Computed values

Compound & Symmetry & Theory & Result \\
\hline
orthorhombic Tl$_{2}$TeBr & Cmcm & r²SCAN+rVV10 & density of states at the Fermi level with spin-orbit coupling 0.08 per eV per atom \\
orthorhombic Hf$_{4}$ZnN$_{2}$ & Cmcm & r²SCAN & density of states at the Fermi level with spin-orbit coupling 0.26 per eV per atom; atomization energy per atom with SOC 6.26 eV/atom \\
tetragonal Mg$_{4}$GaSn$_{3}$ & P4/mmm & r²SCAN & density of states at the Fermi level with spin-orbit coupling 0.36 per eV per atom \\
tetragonal YPt$_{4}$Zn$_{8}$ & I4/mmm & r²SCAN & density of states at the Fermi level with spin-orbit coupling 0.38 per eV per atom; atomization energy per atom with SOC 3.36 eV/atom \\
orthorhombic Ba$_{5}$PdAu$_{2}$O & Cmc2$_{1}$ & r²SCAN & density of states at the Fermi level with spin-orbit coupling 0.43 per eV per atom \\
monoclinic Co$_{3}$GeSb$_{5}$ & P2/m & r²SCAN & density of states at the Fermi level with spin-orbit coupling 0.12 per eV per atom \\
HfTa2Nb2 & R-3m & r²SCAN & density of states at the Fermi level with spin-orbit coupling 1.36 per eV per atom; atomization energy per atom with SOC 6.71 eV/atom \\
MgHfPt4Si2 & Amm2 & r²SCAN & density of states at the Fermi level with spin-orbit coupling 0.23 per eV per atom; atomization energy per atom with SOC 5.63 eV/atom \\
hexagonal TaCoGa & P$\bar{6}$m2 & r²SCAN & density of states at the Fermi level with spin-orbit coupling 0.55 per eV per atom \\
tetragonal SrPd$_{4}$Sb$_{2}$ & P4$_{2}$/mnm & r²SCAN & density of states at the Fermi level with spin-orbit coupling 0.47 per eV per atom \\
tetragonal Ti$_{4}$MnIr$_{5}$ & P4/mmm & r²SCAN & density of states at the Fermi level with spin-orbit coupling 0.74 per eV per atom; atomization energy per atom with SOC 6.20 eV/atom \\
monoclinic Y$_{4}$SiTe$_{2}$S & P2/m & r²SCAN+rVV10 & density of states at the Fermi level with spin-orbit coupling 0.36 per eV per atom \\
tetragonal Mg$_{3}$CrAu$_{12}$ & P4/mmm & r²SCAN & density of states at the Fermi level with spin-orbit coupling 0.33 per eV per atom \\
MoNiAu2 & P4mm & r²SCAN & density of states at the Fermi level with spin-orbit coupling 0.71 per eV per atom \\
Hf3RuPd2 & P4/mmm & r²SCAN & density of states at the Fermi level with spin-orbit coupling 0.54 per eV per atom \\
tetragonal Ta$_{6}$VMo & I4/mmm & r²SCAN & density of states at the Fermi level with spin-orbit coupling 0.96 per eV per atom \\